Computed values

Q: What does r2SCAN+rVV10 give for a single Al adatom on β-Si3N4(10-10) with 4.5 NH2 and 4.5 NH per nm² (unreacted with the surface) (remark: this method missed its lab check; may include a change of the surface itself)?
A: The −E_ads, relative to the free atom (positive for stable adsorption) is 1.29 eV.

Q: What does r2SCAN+rVV10 give for single-atom Sn on CH3-saturated Si(111) (one CH3 per top-layer Si) (unreacted with the surface) (remark: this method missed its lab check)?
A: The −E_ads, relative to the free atom (positive for stable adsorption) is 0.42 eV.